Compound & System & Theory & Remark & Result \\
\hline
aqueous oxidation of the Si-Si bond of Si(NH2)3-SiH3 (a cluster model of silicon-rich nitride) by HO2⁻ & multistep oxidation in 1 M etchant with 3 extra explicit solvent waters & LC-ωPBE-D3(BJ)/SMD//B3LYP-D4 & this method missed its lab check & maximum Gibbs energy rise from the reactants or any minimum to a later transition state at 25 °C 50.2 kJ mol⁻¹; log10 of the reaction rate per bond in 1/s from the Eyring equation at 25 °C with 1 M etchant 4.0 \\
aqueous Si–N hydrolysis of the SiF$_{3}$-NHSiH$_{3}$ cluster model of SiN_x with water as the attacking species & microsolvated by 2 additional waters, in pure water, associative channel & PBE0-D3(BJ)/SMD//B3LYP-D4 & this method missed its lab check; ωB97M-V's Si-N barriers are far below those from measured etch rates & maximum Gibbs energy rise from the reactants or any minimum to a later transition state at 25 °C 48.9 kJ mol⁻¹; base-10 logarithm of the per-bond Eyring rate (s⁻¹) in neat water at 25 °C 4.2 \\
the aqueous cleavage of the Al-N bond of [Al(OH)3-NH2]⁻ (a cluster model of AlN in an alkali) by HF & 3 further explicit waters, etchant at 1 mol/L, a path on which the metal first binds the new group & DLPNO-CCSD(T)/CBS//B3LYP-D4 plus ωB97M-V/SMD solvation & this method missed its lab check; the metal has fewer neighbors than in many solids, so may react far more easily than its film; the metal may hold too few waters; ωB97M-V's barriers on metals are below measured ones & maximum Gibbs energy rise from the reactants or any minimum to a later transition state at 25 °C 15.8 kJ mol⁻¹; log10 of the reaction rate per bond in 1/s from the Eyring equation at 25 °C with 1 M etchant 10.0 \\
the aqueous cleavage of the Ge-Ge bond of GeH2(GeH3)-GeH3 (a cluster model of germanium) by HF & 6 further explicit waters, etchant at 1 mol/L, direct path with no adduct & PBE0-D3(BJ)/SMD//B3LYP-D4 & this method missed its lab check; ωB97M-V's barriers for Ge and SiGe are far above those from measured etch rates & maximum Gibbs energy rise from the reactants or any minimum to a later transition state at 25 °C 163.4 kJ mol⁻¹; log10 of the reaction rate per bond in 1/s from the Eyring equation at 25 °C with 1 M etchant -15.8 \\
Ge(SiH$_{3}$)$_{3}$-H cluster modelling SiGe, with its Ge-H bond oxidized by H$_{2}$O$_{2}$ + HF in aqueous solution & 3 extra waters included explicitly, relative to the preassociated etchant at 1 M, single-step oxidation path & r2SCAN-D4/SMD//B3LYP-D4 & this method missed its lab check; B3LYP-D4 and ωB97M-V disagree, so the saddle may be misplaced; ωB97M-V's barriers for Ge and SiGe are far above those from measured etch rates & maximum Gibbs energy rise from the reactants or any minimum to a later transition state at 25 °C 78.7 kJ mol⁻¹; log10 of the Eyring rate constant per bond (s⁻¹) at 25 °C and 1 M preassociated etchant -1.0 \\
oxidation of the Si-Si bond in the Si(OH)$_{3}$-Si(SiH$_{3}$)(GeH$_{3}$)$_{2}$ cluster (a model for SiGe) by CH3C(O)OOH in aqueous medium & multistep oxidation in 1 M etchant with 3 extra explicit solvent waters & PBE0-D3(BJ)/SMD//B3LYP-D4 & this method missed its lab check & maximum Gibbs energy rise from the reactants or any minimum to a later transition state at 25 °C 74.9 kJ mol⁻¹; log10 of the reaction rate per bond in 1/s from the Eyring equation at 25 °C with 1 M etchant -0.3 \\
aqueous oxidation of the Si-B bond of SiH2(OH)-BH3⁻ (a cluster model of boron-doped silicon) by peracetic acid with HF & 3 extra waters included explicitly, relative to the preassociated etchant at 1 M, single-step oxidation path & ωB97M-V/C-PCM//B3LYP-D4 & this method missed its lab check; another of the molecules may react from a side branch more easily & maximum Gibbs energy rise from the reactants or any minimum to a later transition state at 25 °C 94.1 kJ mol⁻¹; log10 of the Eyring rate constant per bond (s⁻¹) at 25 °C and 1 M preassociated etchant -3.7 \\
the aqueous cleavage of the Si-Si bond of SiHF2-SiH3 (a cluster model of silicon) by NH2O⁻ & 3 further explicit waters, etchant at 1 mol/L, associative path & PBE0-D3(BJ)/SMD//B3LYP-D4 & this method missed its lab check & maximum Gibbs energy rise from the reactants or any minimum to a later transition state at 25 °C 50.6 kJ mol⁻¹; log10 of the reaction rate per bond in 1/s from the Eyring equation at 25 °C with 1 M etchant 3.9 \\
aqueous cleavage of the Si-O bond of Si((CH2)3NH2)(OH)2-OSiH3 (a cluster model of a low-k film or a silane's monolayer) by acid hydrolysis with H3O⁺ & 3 extra explicit H2O, [etchant] = 1 M, associative alternative to the lowest pathway found & ωB97M-V/C-PCM//B3LYP-D4 & this method missed its lab check & maximum Gibbs energy rise from the reactants or any minimum to a later transition state at 25 °C 101.8 kJ mol⁻¹ \\
the aqueous cleavage of the Si-N bond of Si(OH)3-NHSi(OH)3 (a cluster model of silicon nitride) by HF with HCl & 3 further explicit waters, etchant at 1 mol/L, its parts already together, associative path & LC-ωPBE-D3(BJ)/SMD//B3LYP-D4 & this method missed its lab check; ωB97M-V's Si-N barriers are far below those from measured etch rates & maximum Gibbs energy rise from the reactants or any minimum to a later transition state at 25 °C 18.7 kJ mol⁻¹; log10 of the Eyring rate constant per bond (s⁻¹) at 25 °C and 1 M preassociated etchant 9.5 \\
Si nitride Si-N bond cleavage by HF$_{2}$⁻ (Si(OH)$_{3}$-NHSiH$_{3}$ cluster, aqueous phase) & 2 additional explicit water molecules, 1 M etchant, associative mechanism & DLPNO-CCSD(T)/CBS//B3LYP-D4 plus ωB97M-V/SMD solvation & this method missed its lab check; ωB97M-V's Si-N barriers are far below those from measured etch rates & maximum Gibbs energy rise from the reactants or any minimum to a later transition state at 25 °C 60.8 kJ mol⁻¹; log10 of the reaction rate per bond in 1/s from the Eyring equation at 25 °C with 1 M etchant 2.1 \\
Si–Si oxidation by HO$_{2}$⁻(aq) in silicon modeled as the Si(SiH$_{3}$)F$_{2}$-SiH$_{3}$ cluster & pathway other than the lowest located, oxidation via two or more elementary steps, 2 additional waters treated explicitly, 1 molar etchant & PBE0-D3(BJ)/SMD//B3LYP-D4 & this method missed its lab check; rough, as a constrained structure stands in for a saddle & maximum Gibbs energy rise from the reactants or any minimum to a later transition state at 25 °C 36.8 kJ mol⁻¹ \\
HF/H$_{3}$O⁺ cleavage of the Si–H bond of the silicon model cluster Si(SiH$_{3}$)(OH)$_{2}$–H in water & explicit solvation by 3 extra waters, 1 molar etchant in preassociated form, associative channel, distinct from the lowest channel identified & PBE0-D3(BJ)/SMD//B3LYP-D4 & this method missed its lab check & maximum Gibbs energy rise from the reactants or any minimum to a later transition state at 25 °C 63.1 kJ mol⁻¹ \\
Si(OH)$_{2}$F–OSi(OH)$_{3}$ + H2O (aqueous Si–O cleavage, SiO$_{2}$ cluster model) & microsolvated by 2 additional waters, in pure water, associative channel & ωB97M-V/SMD//B3LYP-D4 & this method missed its lab check & maximum Gibbs energy rise from the reactants or any minimum to a later transition state at 25 °C 59.0 kJ mol⁻¹; base-10 logarithm of the per-bond Eyring rate (s⁻¹) in neat water at 25 °C 2.5 \\
the aqueous cleavage of the Si-N bond of Si(NHSiH3)(NH2)2-NHSiH3 (a cluster model of silicon nitride) by HF with H3PO4 & 3 further explicit waters, etchant at 1 mol/L, its parts already together, associative path & r2SCAN-D4/SMD//B3LYP-D4 & this method missed its lab check; probably overstates the barrier, as another protonated group would leave first; ωB97M-V's Si-N barriers are far below those from measured etch rates & maximum Gibbs energy rise from the reactants or any minimum to a later transition state at 25 °C 39.0 kJ mol⁻¹; log10 of the Eyring rate constant per bond (s⁻¹) at 25 °C and 1 M preassociated etchant 6.0 \\
aqueous scission of the silicon–oxygen bond in Si(OSiH$_{3}$)(OH)$_{2}$-OH (a molecular model for SiO$_{2}$) by H$_{3}$PO$_{4}$ in the presence of H$_{3}$O⁺ & explicit solvation by 3 extra waters, 1 molar etchant in preassociated form, associative channel, distinct from the lowest channel identified & ωB97M-V/SMD//B3LYP-D4 & this method missed its lab check & maximum Gibbs energy rise from the reactants or any minimum to a later transition state at 25 °C 68.7 kJ mol⁻¹ \\
NH$_{3}$-aided breaking of the Si-Si bond by H2O under aqueous conditions in silicon modeled as the cluster SiH$_{2}$(OH)-SiH$_{3}$ & 3 additional explicit water molecules, 1 M etchant, associative mechanism & LC-ωPBE-D3(BJ)/SMD//B3LYP-D4 & this method missed its lab check & maximum Gibbs energy rise from the reactants or any minimum to a later transition state at 25 °C 67.9 kJ mol⁻¹; log10 of the reaction rate per bond in 1/s from the Eyring equation at 25 °C with 1 M etchant 0.9 \\
H$_{3}$PO$_{4}$-mediated aqueous cleavage of the Si-O bond, deposited-SiO$_{2}$ cluster model Si(OH)$_{3}$-OCH$_{3}$ & 3 additional explicit water molecules, 1 M etchant, associative mechanism & r2SCAN-D4/SMD//B3LYP-D4 & this method missed its lab check & maximum Gibbs energy rise from the reactants or any minimum to a later transition state at 25 °C 55.0 kJ mol⁻¹; log10 of the reaction rate per bond in 1/s from the Eyring equation at 25 °C with 1 M etchant 3.2 \\
the aqueous cleavage of the Si-Si bond of SiH3-SiH3 (a cluster model of silicon) by OH⁻ & no further explicit waters, etchant at 1 mol/L, associative path & r2SCAN-D4/SMD//B3LYP-D4 & this method missed its lab check; the vibrations don't confirm a saddle; with so few waters the barrier may be far off & maximum Gibbs energy rise from the reactants or any minimum to a later transition state at 25 °C 25.4 kJ mol⁻¹; log10 of the reaction rate per bond in 1/s from the Eyring equation at 25 °C with 1 M etchant 8.3 \\
the aqueous oxidation of the Si-H bond of SiH(OH)2-H by H2O2 & 3 further explicit waters, etchant at 1 mol/L, one-step oxidation & DLPNO-CCSD(T)/CBS//B3LYP-D4 plus ωB97M-V/SMD solvation & this method missed its lab check & maximum Gibbs energy rise from the reactants or any minimum to a later transition state at 25 °C 121.0 kJ mol⁻¹; log10 of the reaction rate per bond in 1/s from the Eyring equation at 25 °C with 1 M etchant -8.4 \\
Ge–O bond cleavage in Ge(OH)$_{3}$-OGe(OH)$_{3}$ (a cluster model of GeO$_{2}$) by F⁻ in aqueous solution & 6 additional explicit water molecules, 1 M etchant, associative mechanism & LC-ωPBE-D3(BJ)/SMD//B3LYP-D4 & this method missed its lab check & maximum Gibbs energy rise from the reactants or any minimum to a later transition state at 25 °C 54.6 kJ mol⁻¹; log10 of the reaction rate per bond in 1/s from the Eyring equation at 25 °C with 1 M etchant 3.2 \\
the aqueous cleavage of the Si-O bond of SiF3-OSi(OH)3 (a cluster model of SiO2) by HF2⁻ & 6 further explicit waters, etchant at 1 mol/L, associative path & LC-ωPBE-D3(BJ)/SMD//B3LYP-D4 & this method missed its lab check & largest free energy barrier at 25 °C measured from the reactants or any preceding on- or off-pathway minimum 32.8 kJ mol⁻¹; log10 of the reaction rate per bond in 1/s from the Eyring equation at 25 °C with 1 M etchant 7.0 \\
H$_{3}$PO$_{4}$-mediated Si–O bond scission in the SiO$_{2}$ model cluster Si(OH)$_{3}$-OSi(OH)$_{3}$ in water & 1 M etchant, no further explicit water, associative path & ωB97M-V/C-PCM//B3LYP-D4 & this method missed its lab check & maximum Gibbs energy rise from the reactants or any minimum to a later transition state at 25 °C 78.3 kJ mol⁻¹; log10 of the reaction rate per bond in 1/s from the Eyring equation at 25 °C with 1 M etchant -0.9 \\
aqueous Si-Si bond oxidation reaction Si(OH)$_{3}$-SiH$_{2}$OH + H$_{2}$O$_{2}$ (cluster model of silicon) & pathway other than the lowest located, oxidation via two or more elementary steps, 3 additional waters treated explicitly, 1 molar etchant & LC-ωPBE-D3(BJ)/SMD//B3LYP-D4 & this method missed its lab check & maximum Gibbs energy rise from the reactants or any minimum to a later transition state at 25 °C 114.9 kJ mol⁻¹ \\